Simulation summary

[PET-OMat-S (machine-learned potential)] TiCo6Ge3Si3 (P6mm): elastic constant C44 = 96.43 GPa
[Stillinger-Weber (force field)] Zn3Hg3Se2Te4 (P3m1): elastic constant C44 = 16.04 GPa, Poisson's ratio (Hill average) = 0.351, longitudinal speed of sound in a polycrystal = 3.154 km/s, transverse speed of sound in a polycrystal = 1.512 km/s, elastic Debye temperature = 165.4 K